Computed values

## AbC AbC-stacked ZrSSe/HfSe2 heterobilayer with ZrSSe on top, ordered Se-Zr-S from the bottom, site letters run upward, cations lowercase and anions uppercase, layers constrained to equal in-plane lattice constants
optB86b-vdW results
remark: not checked against measurements
valence band maximum relative to the vacuum above: -5.617 eV
conduction band minimum relative to the vacuum above: -5.311 eV

## zircon-type HfSiO4, B_Si–Si_Hf pair, charge -2, Cs symmetry, local vibrational mode: the 2nd highest of 3, mostly of atoms other than the defect's B, in a phonon gap
r2SCAN results
remark: its lab check passed, but had no case like this
harmonic wavenumber: 807 cm-1
harmonic wavenumber (¹⁰B in place of ¹¹B at the defect's B): 807 cm-1

## SiH3CH3 on Si-terminated CoSi2(111) with a preadsorbed CH2CHCH2 density of 6.3 × 10¹⁴ cm⁻², surface cell area 1.12 nm²
optB88-vdW//rev-vdW-DF2 results
remark: the same calculation in rev-vdW-DF2 missed its lab check on clean surfaces; the surface itself rearranges; the search may have missed a lower arrangement of the layer
adsorption energy (negative if bound): -0.46 eV
change in adsorption energy from the clean surface (positive if weaker): -0.11 eV

## NiAl (Pm-3m), He trapped at a vacancy of Al, He next to 7 Al and 7 Ni, one Ni atom moved from its own site to a site of Al
r2SCAN results
remark: not checked against measurements; the lone vacancy reconstructs, with one Ni atom moved from its own site to a site of Al
binding energy of interstitial He to the vacancy (positive if they attract, without zero-point energy): 3.04 eV
binding energy of interstitial He to the vacancy (positive if they attract, with zero-point energy): 3.05 eV